DFT results

We ran MACE-MPA-0+D3(BJ) (machine-learned potential) on the magnesium scandium gallium oxide Mg2ScGa3O8 (Cm) (-1.5% equibiaxial strain in (001)) and found that its volume is 10.9 Å³ per atom.